First-principles data

r2SCAN meta-GGA run on Y2HfInN (space group #123) finished: interband ε2 (3 eV) = 12, interband ε2 (5 eV) = 7.4
r2SCAN meta-GGA run on Y6Pd2In (space group Immm) finished: energy of formation = -0.59 eV/atom